Within MACE-MPA-0 (machine-learned potential), Ba2MgN6Ge6O6 (R-3) is found to have a formation energy of -1.12 eV per atom.
Within optB86b-vdW, PdRhYZn (F-43m) (remark: doubtful: it includes the strain energy of another functional's geometry) is found to have a formation energy of -0.68 eV per atom.
Within DFT-r2SCAN, B4CoFe3 (Cm) (remark: doubtful: it relaxed to a cell whose proportions differ from the given one's by over 8%) is found to have a formation energy of -0.25 eV per atom.
Al3MoTi2 (Cmmm) was studied in DFT-PBEsol, where its formation energy equals -0.35 eV per atom.
Within DFT (LDA), LiMoO4Rb (P63) (remark: doubtful: it includes the strain energy of another functional's geometry) is found to have a formation energy of -2.40 eV per atom.
AsLaNiRhSn (P4/nmm) was studied in PET-OMat-S (machine-learned potential), where its formation energy equals -0.79 eV per atom.
Within DFT-HSE06, CN2Sc6 (C2/m) (remark: doubtful: it includes the strain energy of another functional's geometry) is found to have a formation energy of -1.14 eV per atom.
Within DFT-HSE06, Cs2Fe4Sb3P (Amm2) (remark: doubtful: it includes the strain energy of another functional's geometry) is found to have a formation energy of 0.07 eV per atom.